Computed values

formula & case & theory & remark & O K-edge onset energy relative to that of the same atom in the defect-free cell [eV] & defect-induced shift of the same atom's O K-edge absorption centroid [eV] \\
\hline
amorphous In-Ga-Zn-O (In:Ga:Zn = 2:1:3) & O atom (neighbours Ga at 1.87 Å (which has 4 O), Zn at 2.03 Å (4 O), In at 2.06 Å (3 O), Zn at 2.17 Å (4 O); 3.27 Å from the defect) at an O vacancy (charge +2; the missing O was bonded to 2 In and 2 Zn; nearest metals In at 2.4 Å, In at 2.4 Å, Zn at 2.6 Å, Zn at 3.4 Å and Zn at 3.5 Å) & r2SCAN with a full core hole & such values missed their lab check; a learned potential made the glass & -1.16 & 0.10 \\
amorphous Ga-Zn oxide (Ga:Zn = 1:1) & O atom (neighbours Ga at 1.89 Å (which has 5 O), Ga at 1.91 Å (5 O), Zn at 2.09 Å (4 O), Zn at 2.32 Å (5 O); 3.71 Å from the defect) at an O vacancy (charge +2; the missing O was bonded to 1 Ga and 3 Zn; nearest metals Ga at 2.1 Å, Zn at 2.7 Å, Zn at 2.8 Å, Zn at 2.9 Å and Ga at 3.2 Å) & r2SCAN with half a core hole & such values missed their lab check; a learned potential made the glass; includes a lasting rearrangement of the glass & -0.02 & -0.08 \\